Simulation summary

C2 Mo1 Si1(10-10) surface (space group #186), slab thickness = 10.7 Å by GGA-PBEsol => work function 4.65 eV